[DFT-PBE] Ca2NF (P-3m1, trigonal): E_form = -1.94 eV/atom
[TPSS] In3Na5O4 (Pmm2) (remark: doubtful: it includes the strain energy of another functional's geometry): E_form = -1.01 eV/atom
[DFT-PBE] TlGaAs2 (P4/mmm, tetragonal) (remark: doubtful: it includes the strain energy of another functional's geometry): E_form = 0.12 eV/atom
[DFT-PBEsol] AuCNS (P63mc, hexagonal): E_form = 0.45 eV/atom
[DFT-PBE] Sc3YGaN5 (Cm, monoclinic) (remark: doubtful: it includes the strain energy of another functional's geometry): E_form = -1.64 eV/atom
[WC] ordered Zr0.5Ti0.5Se2 (P-4m2, tetragonal) (remark: doubtful: it includes the strain energy of another functional's geometry): E_form = -0.93 eV/atom
[PET-OMat-S (machine-learned potential)] Ge2V2Te5 (P-3m1, trigonal) (remark: doubtful: it includes the strain energy of another functional's geometry): E_form = -0.11 eV/atom
[DFT-PBE] K2WCl6 (Fm-3m, cubic) (remark: doubtful: it includes the strain energy of another functional's geometry): E_form = -1.35 eV/atom; vs measured: formation enthalpy -1380 kJ/mol (single crystal, 298 K)
[PET-MAD-S 1.6 (machine-learned potential)] ZnGeN2 (R3m): E_form = -0.19 eV/atom
[DFT-r2SCAN] ErNbMo2 (P2/m) (remark: doubtful: it includes the strain energy of another functional's geometry): E_form = 0.28 eV/atom
[rSCAN] MgGaCH (P4/mmm, tetragonal) (remark: doubtful: it includes the strain energy of another functional's geometry): E_form = 0.37 eV/atom
[SevenNet-l3i5 (machine-learned potential)] Sr3Ti2NbO9 (P4/mmm, tetragonal): E_form = -3.02 eV/atom
[rVV10] PbZnO2 (P21/m): E_form = -1.26 eV/atom
[DFT (LDA)] ordered Mg0.5Zn0.5Cu3 (P4/mmm, tetragonal) (remark: doubtful: it includes the strain energy of another functional's geometry): E_form = -0.05 eV/atom
[DFT (LDA)] SrCoPO2 (P4/mmm) (remark: doubtful: it includes the strain energy of another functional's geometry): E_form = -1.14 eV/atom
[DFT-PBE] CaF2-type CoSi2: E_form = -0.45 eV/atom; vs measured: formation enthalpy -102.9 kJ/mol, or -0.3555 eV/atom
[DFT-PBEsol] cubic perovskite CdTiO3 (Pm-3m, cubic): E_form = -2.15 eV/atom; vs measured: CdTiO3 (phase not stated): formation enthalpy -1231.8 kJ/mol (298 K)
[PET-OMat-S (machine-learned potential)] RuSi2 (Fm-3m, cubic): E_form = -0.29 eV/atom; vs measured: RuSi2 (phase not stated): formation enthalpy -16 kcal/mol (298 K)
[PET-MAD-S 1.6 (machine-learned potential)] Pd4Sn3Si (R3): E_form = -0.35 eV/atom
[DFT-r2SCAN] Ti4Ru2CN (P-3m1): E_form = -0.95 eV/atom
[PET-OMat-S (machine-learned potential)] ordered Zr0.125Hf0.875Si (Cmmm, orthorhombic): E_form = -0.47 eV/atom
[DFT-PBEsol] Ta3Mo3C4Si2 (P-3m1, trigonal) (remark: doubtful: it includes the strain energy of another functional's geometry): E_form = -0.34 eV/atom
[DFT (LDA)] ZrW3N4 (C2/m) (remark: doubtful: it includes the strain energy of another functional's geometry): E_form = -0.74 eV/atom
[DFT-PBE] Co3PdCu2 (P3m1, trigonal): E_form = 0.10 eV/atom